Computed values

| formula | space group | system | functional | theoretical band gap [eV] |
|---|---|---|---|---|
| orthorhombic CsK₂NaGe₂Si₂ | Pnma | - | r2SCAN meta-GGA | 1.75 |
| triclinic B₁₇C₅ | P1 | - | HSE06 hybrid DFT | 4.06 |
| cubic Cu₂ZnMn₃O₈ | P4₃32 | - | HSE06 hybrid DFT | 1.01 |
| rhombohedral Y₂TiO₂N₂ | R3m | - | r2SCAN meta-GGA | 1.08 |
| cubic AcAs | Fm3̄m | - | G0W0 with spin-orbit coupling | 0.36 |
| orthorhombic Sr₂Y₂O₅ | Cmcm | - | r2SCAN meta-GGA | 3.77 |
| orthorhombic ZnInTe | Pnma | - | r2SCAN+rVV10 | 0.00 |
| monoclinic Mg₂Sc₂Te₅ | C2/m | - | r2SCAN+rVV10 | 0.92 |
| triclinic SrRu₂O₄ | P1̄ | - | r2SCAN meta-GGA | 0.60 |
| CrMoF7 | P-1 | - | HSE06+D3 | 2.24 |
| orthorhombic MgMnVO₄ | Imma | - | r2SCAN+U | 1.45 |
| BiSnCl5 | P-1 | - | r2SCAN meta-GGA | 3.33 |
| Zr2Co2NiCuAl2 | P-4m2 | no spin | r2SCAN meta-GGA | 0.00 |
| monoclinic ZrSn₂O₄ | C2/m | - | HSE06 hybrid DFT | 2.15 |
| orthorhombic CaSc₂Si₂ | Cmce | - | DFT (PBEsol) | 0.00 |
| tetragonal Sr₄GeTe₂ | I4̄2d | - | HSE06 hybrid DFT | 1.55 |
| triclinic FeSi₃P₅ | P1 | - | r2SCAN+rVV10 | 0.92 |
| ZnCo2MnO4 | I-42m | - | r2SCAN+U | 0.81 |
| orthorhombic Ag₃SbO₃ | Cmc2₁ | - | r2SCAN+rVV10 | 0.00 |
| orthorhombic NaScGeS₄ | Pnma | - | HSE06 hybrid DFT | 2.73 |
| MgSc2ZrO6 | R3 | - | r2SCANh | 5.99 |
| triclinic AgInO(AsO₄) | P1̄ | - | HSE06+D3 | 2.37 |
| SrCaTi2O6 | Cmcm | - | HSE06 hybrid DFT | 3.58 |
| Ru3P4 | P-1 | - | r2SCAN+rVV10 | 0.00 |
| triclinic Li₅Fe₇O₃F₁₃ | P1 | - | r2SCAN+U | 2.35 |
| monoclinic Ag₂Nb₂S₅ | P2₁/m | - | r2SCAN+rVV10 | 0.22 |
| orthorhombic Zn₂InAsN₄ | Pmn2₁ | - | HSE06 hybrid DFT | 2.28 |
| cubic Nb₃Fe₂Pd | Fd3̄m | - | DFT (PBEsol) | 0.00 |
| ZnGaSe2 | P-3m1 | - | r2SCAN+rVV10 | 0.16 |
| orthorhombic Cd₃NiCr₈S₁₆ | Cmc2₁ | - | r2SCAN meta-GGA | 0.57 |
| Ba2SnMo2N4 | P-1 | - | r2SCAN meta-GGA | 0.00 |
| monoclinic MnGeO₂(BO₃) | P2₁/c | - | r2SCAN+U | 0.85 |